Computed values

HSE06 run on NaLiZnSe2 in C2/m, (110) surface, 7.6 Å film finished: average nearest-neighbour interatomic distance = 2.454 Å, height difference between the highest and lowest nuclei in the film = 7.556 Å, min. internuclear distance = 2.219 Å
r2SCAN run on VZrCN in R-3m, (11-20) surface, 6.2 Å film finished: average nearest-neighbour interatomic distance = 2.010 Å, height difference between the highest and lowest nuclei in the film = 4.761 Å, min. internuclear distance = 1.871 Å
PBEsol run on LiUN2 (001) surface in I4_1/amd, 16.5 Å thick layer finished: average nearest-neighbour interatomic distance = 2.182 Å, height difference between the highest and lowest nuclei in the film = 13.64 Å, min. internuclear distance = 2.162 Å
HSE06 run on KCl2 (010) surface in C2/m, 8.7 Å thick layer finished: average nearest-neighbour interatomic distance = 2.611 Å, height difference between the highest and lowest nuclei in the film = 6.898 Å, min. internuclear distance = 2.012 Å
r2SCAN run on RbNa2NiO2 in I4/mmm, (100) surface, 9.3 Å film finished: average nearest-neighbour interatomic distance = 2.148 Å, height difference between the highest and lowest nuclei in the film = 7.556 Å, min. internuclear distance = 1.760 Å
r2SCAN run on InGa2AsSb2 (010) surface in Cm, 8.6 Å thick layer finished: average nearest-neighbour interatomic distance = 2.550 Å, height difference between the highest and lowest nuclei in the film = 7.278 Å, min. internuclear distance = 2.422 Å
PBEsol run on TiFe2Rh (110) surface in F-43m, 4.2 Å thick layer (remark: doubtful) finished: average nearest-neighbour interatomic distance = 2.390 Å, height difference between the highest and lowest nuclei in the film = 2.201 Å, min. internuclear distance = 2.335 Å
r2SCAN run on Ni2CuSn4 (0001) surface in R-3m, 8.6 Å thick layer finished: average nearest-neighbour interatomic distance = 2.556 Å, height difference between the highest and lowest nuclei in the film = 6.819 Å, min. internuclear distance = 2.469 Å
r2SCAN run on MnFeB2 (010) surface in Amm2, 5.8 Å thick layer finished: average nearest-neighbour interatomic distance = 1.942 Å, height difference between the highest and lowest nuclei in the film = 4.460 Å, min. internuclear distance = 1.719 Å
PBEsol run on TbIr2Si2 in I4/mmm, (100) surface, 8.1 Å film finished: average nearest-neighbour interatomic distance = 2.489 Å, height difference between the highest and lowest nuclei in the film = 6.378 Å, min. internuclear distance = 2.333 Å
HSE06 run on Ag2GeS2Te (010) surface in Imm2, 17.8 Å thick layer finished: average nearest-neighbour interatomic distance = 2.377 Å, height difference between the highest and lowest nuclei in the film = 15.97 Å, min. internuclear distance = 2.173 Å
PBEsol run on KMnSb (100) surface in P4/nmm, 11.4 Å thick layer (remark: not the ground state) finished: average nearest-neighbour interatomic distance = 2.889 Å, height difference between the highest and lowest nuclei in the film = 9.658 Å, min. internuclear distance = 2.577 Å
PBEsol run on MnFe2Ni3 in P4/mmm, (101) surface, 9.5 Å film finished: average nearest-neighbour interatomic distance = 2.407 Å, height difference between the highest and lowest nuclei in the film = 8.626 Å, min. internuclear distance = 2.281 Å
PBEsol run on KNa2Sb, (110) film, approx. thickness 8 Å, In instead of the outermost Na finished: average nearest-neighbour interatomic distance = 3.317 Å, height difference Δz between the highest and lowest atoms = 7.459 Å, shortest interatomic distance between a substituted site and the remainder of the film = 3.300 Å
r2SCAN run on Ti2MoGe2Si4 (001) surface in C222, 6.5 Å thick layer finished: average nearest-neighbour interatomic distance = 2.583 Å, height difference between the highest and lowest nuclei in the film = 4.460 Å, min. internuclear distance = 2.556 Å
HSE06 run on YScCu2O4 (11-20) surface in P-3m1, 5.0 Å thick layer finished: average nearest-neighbour interatomic distance = 1.889 Å, height difference between the highest and lowest nuclei in the film = 3.332 Å, min. internuclear distance = 1.813 Å
r2SCAN run on Ca2Ir2InSn3 (010) surface in Cm, 6.5 Å thick layer finished: average nearest-neighbour interatomic distance = 2.745 Å, height difference between the highest and lowest nuclei in the film = 4.801 Å, min. internuclear distance = 2.636 Å
r2SCAN run on CaCuSb in P63/mmc, (11-20) surface, 8.8 Å film finished: average nearest-neighbour interatomic distance = 2.693 Å, height difference between the highest and lowest nuclei in the film = 6.915 Å, min. internuclear distance = 2.483 Å
r2SCAN run on Ba2SrZn2Ga2 (11-20) surface in R-3m, 6.7 Å thick layer finished: average nearest-neighbour interatomic distance = 2.864 Å, height difference between the highest and lowest nuclei in the film = 4.863 Å, min. internuclear distance = 2.484 Å
r2SCAN run on Zr5Ru4Ni (110) surface in P4/mmm, 6.8 Å thick layer finished: average nearest-neighbour interatomic distance = 2.727 Å, height difference between the highest and lowest nuclei in the film = 4.694 Å, min. internuclear distance = 2.612 Å
HSE06 run on BaMgGe (110) surface in P2_13, 10.2 Å thick layer finished: average nearest-neighbour interatomic distance = 2.828 Å, height difference between the highest and lowest nuclei in the film = 9.093 Å, min. internuclear distance = 2.541 Å
r2SCAN run on Rh3Pd in P4/mmm, (110) surface, 3.8 Å film finished: average nearest-neighbour interatomic distance = 2.583 Å, height difference between the highest and lowest nuclei in the film = 1.961 Å, min. internuclear distance = 2.549 Å
r2SCAN run on Hf2S in P-3m1, (11-20) surface, 6.8 Å film finished: average nearest-neighbour interatomic distance = 2.535 Å, height difference between the highest and lowest nuclei in the film = 5.679 Å, min. internuclear distance = 2.489 Å
PBEsol run on Ta3WMo2, (100) film, slab thickness of about 9 Å, indexed in the ordered cell, Mo atoms nearest the surface replaced with Nb finished: average nearest-neighbour interatomic distance = 2.724 Å, height difference Δz between the highest and lowest atoms = 6.920 Å, shortest interatomic distance between a substituted site and the remainder of the film = 2.752 Å